DFT results

Q: What does DFT-PBEsol give for the palladium–vacancy complex (Pd_Ni–v_Ni) in nickel (lowest-energy state along the hop path)?
A: The local moment of the impurity atom is 0.2 Bohr magnetons and the ΔM_tot (defective minus pristine cell) is -0.6 Bohr magnetons.

Q: What does RPBE//rev-vdW-DF2 give for the reaction Si(CH3)(OC(CH3)(CHC(CH3)(O)))* → acac* + SiCH3* on Pt(111) (acac: acetylacetonate) (remark: not checked against measurements)?
A: The Δ_rE for separately adsorbed species is 0.46 eV.

Task: estimate the r²SCAN+rVV10 result for the reaction Ca-O + H2 → Ca-H + H-O of one molecule with one Ca-O bond in amorphous CaMgSi2O6 (at the bond with the lowest transition state found) (remark: barely checked against measurements; a learned potential made the glass; probably about 0.2 eV too low, to judge by coupled cluster on molecules; the search is unsure in glasses with a metal; the attacked bond doesn't fully break).
Answer: activation energy relative to the molecule's lowest-energy state next to the bond 0.91 eV

Task: estimate the r²SCAN+rVV10//rev-vdW-DF2 result for the reaction MoH2Cp2* → MoHCp2* + H* on Mo(321) (remark: the same calculation in rev-vdW-DF2 missed its lab check; an adsorbate's ring lies on the surface, and has nearly left its metal; the barrier may be too low, as DFT didn't follow the whole path; it probably has a faster way to split).
Answer: E_a from the adsorbed reactant 0.06 eV

Task: estimate the PBEsol ΔSCF on r²SCAN+rVV10 geometries result for a Cl atom (bonded to Hf of the surface) of reacted GeCl4 (split into Cl3Ge (on O) and Cl (on Hf)) on HfO2 (amorphous, 6.7 surface OH per nm²) (adsorbate coverage of 0.84 per nm²) (remark: its lab check passed, but had no case like this; one small patch, and a learned potential made the glass; other products may be lower).
Answer: E_B(Cl 2p3/2) (adsorbate-free surface E_vac = 0, calibrated to one experimental line) 202.79 eV

Q: What does rev-vdW-DF2//r²SCAN+rVV10 give for the etch step (*N)2(*NH)SiF + HF(g) → (*N)(*NH)SiF2 + *NH (HF breaking the Si-N back bond (to *N)) on (0001) face of beta-Si3N4 carrying 6.0 OH and 6.0 NH groups per square nanometer (cell area 1.50 nm²) (remark: r2SCAN+rVV10 missed its lab check on barriers; a higher saddle may lie on the way; the saddle may be that of another motion; the surface is metastable, as it has a lower form)?
A: The activation energy E_a with respect to the adsorbed reactant state is 1.28 eV.

Task: estimate the LAK on r²SCAN geometries result for a Zn atom (bonded to 4 O; 2.88 Å from the defect) at interstitial H (charge -1; as a hydroxyl; nearest metals Zn at 2.3 Å, Zn at 2.3 Å, Zn at 2.4 Å, Zn at 2.6 Å and Zn at 2.9 Å) in a-Ga-Zn-O (cation ratio Ga:Zn = 1:5) (remark: such values missed their lab check; a learned potential made the glass; it may ionize in a larger cell; metals trap two of the electrons, and in HSE06 such forms are almost never as stable as charge +1; includes a lasting rearrangement of the glass).
Answer: C_Q(⁶⁷Zn) -15.4 MHz

Task: estimate the PBEsol on HSE06 geometries result for the calcium–iron complex (Ca_Ga–Fe_Ga) in beta-gallium oxide (C2/m) (charge +1, spin 3/2, on the Ga site with 6 O at a mean 2.00 Å and the Ga site with 6 O at a mean 2.00 Å, about C1 symmetry, nucleus: O with 1 Fe at 1.91 Å, 2 Ga at 1.91 to 2.08 Å and 1 Ca at 2.35 Å, 1.91 Å from the atom with the most spin) (remark: the ground state is unsure).
Answer: isotropic hyperfine parameter a for ¹⁷O -2.37 MHz, anisotropic part b of the ¹⁷O hyperfine interaction (A∥ = a_iso + 2b) 3.53 MHz, eQV_zz/h at the ¹⁷O nucleus -5.16 MHz and ∫(ρ↑ − ρ↓) dV over the atom's Voronoi cell 0.074 electrons

Q: What does r²SCAN+rVV10 give for a short-circuited Mo(110)/Hf0.5Zr0.5O2(001)/Mo(110) capacitor with a polar Pca2_1 film (8 cation planes thick, ordered alloy, bcc Mo strained to fit the film, abrupt single-domain model, polarization counted from cubic fluorite, with Pt in place of the metal of the electrode's first plane at its top interface, polarized toward the top interface, at the interface that the polarization points away from) (remark: not checked against measurements; an electrode reconstructed)?
A: The N_contacts/A for Zr(film)–Mo(electrode) is 12.6 per nm², the shortest distance from a film zirconium atom to an electrode molybdenum atom is 2.98 angstrom and the average contact length d_avg from zirconium in the film to molybdenum in the electrode is 3.40 angstrom.

Task: estimate the r²SCAN on r²SCAN+rVV10 geometries result for the adsorbed product of the step O-H* + O-Hf(NMe2)3* → (O)2Hf(NMe2)2* + HNMe2 (earlier: Hf(NMe2)4 binds at O-H and loses NMe2 as HNMe2) on monoclinic ZrO2(-111) hydroxylated to 4.5 bridged OH groups/nm² (adsorbate coverage of 0.75 per nm²) (remark: the product may have lower forms).
Answer: adsorption-induced vacuum level shift ΔE_vac (relative to the surface without adsorbate) -0.04 eV

Q: What does BEEF-vdW on rev-vdW-DF2 geometries give for an ordered monolayer of the amine C6H7N (R-NH2 → RNH2*, R = phenyl) on unmodified RuO2 (110) surface (5.1 molecules/nm², 2 per cell) (remark: not checked against measurements; r2SCAN+rVV10's magnetism here may be an artefact)?
A: The φ (uncoated substrate) is 5.78 eV.

Task: estimate the RPBE//rev-vdW-DF2 result for adsorbed SiH2I2 on the silicon-terminated (111) surface of C54-phase TiSi2 already bearing 8.8 bromine adatoms per square nanometer (supercell area of 1.36 nm²) (remark: the same calculation in rev-vdW-DF2 missed its lab check on clean surfaces; the surface itself rearranges; the layer rearranges into a lower form than its reference; the layer has a lower arrangement that the search missed; the search may have missed a lower arrangement of the layer; may include a further rebuilding of the surface; the layer is metastable).
Answer: chemisorption or physisorption energy (negative if bound) 0.21 eV